{"compound": "Ruddlesden-Popper barium orthoplumbate(001) surface", "system": "13.3 Å film", "method": "HSE06@PBE", "electron affinity [eV]": 2.4}
{"compound": "Pb3SnSeS3", "space_group": "Pm-3m", "method": "PET-MAD-S 1.6 (machine-learned potential)", "Hill-averaged shear modulus G_H [GPa]": 26.58, "E_Hill [GPa]": 68.54, "C11 [GPa]": 126.1, "C12 [GPa]": 18.30, "C44 [GPa]": 15.85, "highest Γ-point phonon frequency of the simulation cell [cm-1]": 98.96}